Computed values

- V₃W (Fm-3m): DFT (r2SCAN) (remark: doubtful: it includes the strain energy of another functional's geometry) mixing energy relative to V and W in the Im-3m structure -37.82 meV/atom